DFT results

[DFT-r2SCAN] copper manganese vanadium sulfide (CuMnVS4) [Imma]: elastic constant C11 = 149 GPa, elastic constant C12 = 58.0 GPa, elastic constant C13 = 68.2 GPa, elastic constant C22 = 152 GPa, elastic constant C23 = 72.7 GPa, elastic constant C33 = 138 GPa
[DFT-r2SCAN] cesium sodium silver hydride (CsNaAgH3) [P2_1/m]: CBM effective mass = 0.59 m₀
[DFT-r2SCAN] vanadium telluride (V3Te) [Pm-3n]: average atomic basin volume of vanadium from Bader analysis = 11.8 Å^3, average atomic basin volume of tellurium from Bader analysis = 22.7 Å^3
[DFT-r2SCAN] Cu-Au-Al compound CuAu5Al [Cmcm]: formation energy from the elements = -0.12 eV atom⁻¹